DFT results

HSE06 run on β-Cd3TeO6 finished: formation energy = -1.15 eV per atom